Computed values

According to HSE06+D3, AlPSnS (P3m1) has a K0 of 29 GPa.
According to PET-MAD-S 1.6+D3(BJ) (machine-learned potential), SrTiV2O8 (strontium titanium vanadium oxide) (C2/m) has a K0 of 63 GPa.
According to MACE-MPA-0 (machine-learned potential), intermetallic TiTaW3 (Fmm2) has a K0 of 246 GPa.
According to DFT-PBEsol, intermetallic ScAuPd4 (F-43m) has a K0 of 169 GPa.
According to PET-OMat-S (machine-learned potential), NbPt2Co (P4/mmm) has a K0 of 239 GPa.
According to DFT-PBEsol, MgHg2ZnTe4 (magnesium mercury zinc telluride) (I-4) (lattice parameters set to CdHg2ZnTe4 values) has a K0 of 41 GPa.
According to PET-OMat-S (machine-learned potential), CsCN (R3m) has a K0 of 15 GPa.
At the DFT-r2SCAN level, Sr2ZrTaO6 (strontium zirconium tantalum oxide) (Fm-3m) shows a K0 of 181 GPa.
At the PET-OMAD-S (machine-learned potential) level, cubic BaSnO3 (Pm-3m) (at 2 GPa) shows a K0 of 158 GPa. When BaSnO3 (cubic, Pm-3m) at ambient pressure is measured, the bulk modulus is 145.87 GPa (ceramic, 298 K, about 95% dense, derived from measured E and G).
According to PET-OMat-S (machine-learned potential), intermetallic WMo2Ni2 (I4mm) has a K0 of 236 GPa.
According to SevenNet-0 (machine-learned potential), intermetallic UCo2Ni2In (Pm) has a K0 of 155 GPa.
According to PET-MAD-S 1.6 (machine-learned potential), intermetallic W3Ta7 (C2/m) has a K0 of 163 GPa.